Computed values

YTaSbO (P4/nmm) by DFT-r2SCAN -> E_f -1.83 eV atom⁻¹
Al6BAs7 (R3m) by optB86b-vdW (remark: doubtful: it includes the strain energy of another functional's geometry) -> E_f -0.32 eV atom⁻¹